{"compound": "Al2O3 (amorphous, bare surface)", "system": "surface Al atom (bonded to 5 O; 2.4 Å below the adsorbate-free surface's top heavy atom) beside intact adsorbed ZrCl4, coverage 0.90 per nm²", "method": "r2SCAN ΔSCF on r2SCAN+rVV10 geometries", "remark": "its lab check passed, but had no case like this; one small patch, and a learned potential made the glass; its calibration, in a metal, may not carry over; at best metastable, as a reacted form is lower", "binding energy E_b of the aluminum 2p3/2 level with respect to the vacuum level of the surface without adsorbates (calibrated to one measured line) [eV]": 80.29}
{"compound": "bare (111)-oriented aluminum surface", "system": "surface Al atom (bonded to 7 Al, and to Cl and W of the adsorbate; 0.3 Å above the adsorbate-free surface's top heavy atom) beside the adsorbed product of the step WCl5 → WCl4* + Cl*, coverage 0.91 per nm²", "method": "PBEsol ΔSCF on r2SCAN+rVV10 geometries", "remark": "its lab check passed, but had no case like this; the product may have lower forms", "Al 2p3/2 core-level binding energy relative to E_F (calibrated against one experimental peak) [eV]": 73.20, "Al 2p3/2 BE shift from the substrate signal [eV]": 0.55}
{"compound": "bare AlN (10-10) substrate", "system": "surface Al atom (bonded to 3 N, and to As of the adsorbate; level with the adsorbate-free surface's top heavy atom; one of 2 alike) beside reacted AsH3 (split into AsH2 (on Al) and H (on N)), coverage 1.08 per nm²", "method": "PBEsol ΔSCF on r2SCAN+rVV10 geometries", "remark": "its lab check passed, but had no case like this; its calibration, in a metal, may not carry over; other products may be lower", "binding energy E_b of the aluminum 2p3/2 level with respect to the vacuum level of the surface without adsorbates (calibrated to one measured line) [eV]": 77.70}